Zr adatom on Al-terminated D023 Al3Zr(001), bulk-truncated surface, most stable termination by DFT (r2SCAN) (remark: this method missed its lab check on pure metals' adatoms; its lowest form is Zr on Al's site plus Al adatom; uses lower magnetic states in which it wasn't relaxed; this ideal face wouldn't be stable in equilibrium) => diffusion barrier E_m 2.06 eV, E_a of diffusion, formation energy included, stoichiometric crystal at 300 °C 2.99 eV, saddle-point energy relative to the unreconstructed defect 0.96 eV
gas-phase dissociative ionization e⁻ + BMe2Cl → BMe2 + Cl⁺ + 2 e⁻ by ωB97M-V//ωB97X-D3(BJ) (remark: not checked against measurements) => thermochemical threshold at 0 K 18.41 eV
α-cristobalite SiO2(101) at a single-silanol coverage of 4.9 groups/nm², etch step (*O)3Si(OCH3) + HCl(g) → (*O)2SiCl(OCH3) + *OH (HCl breaking the Si-O back bond), 1.63 nm² slab model by r²SCAN+rVV10 => Si-Cl distance at the transition state (a bond that the reaction forms) 2.39 Å, O-H distance at the transition state (a bond that the reaction forms) 0.98 Å, chlorine–hydrogen separation in the transition state for the bond that breaks 2.13 Å, silicon–oxygen separation in the transition state for the bond that breaks 1.88 Å
SiBr3CH3 adsorbate on a Mo/Si-terminated (110) slab of tetragonal MoSi2 by optB88-vdW//rev-vdW-DF2 (remark: the same calculation in rev-vdW-DF2 missed its lab check) => energy of adsorption (negative = exothermic) -2.33 eV, formation energy referenced to gas-phase CH4, SiH4, HBr and H2 -4.65 eV